Formula; Space group; Functional; Result
cubic UNi4In; F-43m, cubic; r²SCAN; density of electronic states g(E) within roughly 0.4 eV on either side of the Fermi level 1.038 states/eV per atom
rhombohedral BaSrPdGa; R3m, rhombohedral; MACE-MPA-0 (machine-learned potential); lowest zone-center optical phonon frequency (negative if imaginary) 55.96 cm^-1